Q: What does r2SCAN+rVV10 give for wurtzite AlN with Sc on 12.5% of the cation sites (stress-free, one quasi-random Al42Sc6N48 cell, uniform polarization reversal through the layered hexagonal structure)?
A: The spontaneous polarization P_s (half the switched charge along c) is 126.8 μC/cm2, the mean anion displacement between the two polarization states, relative to the cations is 1.145 angstrom and the path-averaged Z* per anion is -2.98 e.

Q: What does rev-vdW-DF2 give for COH* → OH* + C* on Si-terminated PtSi(011) (b < a < c setting) (remark: this method missed its lab check; the surface itself rearranges)?
A: The forward barrier E_a,fwd, referenced to the adsorbed reactant is 1.45 eV.

Q: What does HSE06 hybrid DFT give for F on O's site in amorphous InGaZnO4 of low density (4.75 g/cm³) (at an O site originally bonded to Ga at 1.82 Å, In at 2.06 Å, In at 2.11 Å, Fermi level at the conduction band minimum, against ½F2 and ½O2) (remark: a learned potential made the glass; not checked against measurements; one site in one model; the ion has left its site, so it's more like an interstitial near a neutral vacancy)?
A: The defect formation energy E^f[X^q] for q = -1 is 0.48 eV.

Task: estimate the r2SCAN-D4//ωB97X-D3(BJ) result for gaseous MgCp2 (name: bis(cyclopentadienyl)magnesium) (remark: not checked against measurements; the ion is at best metastable).
Answer: adiabatic electron affinity -0.26 eV and vertical detachment energy of the anion 1.16 eV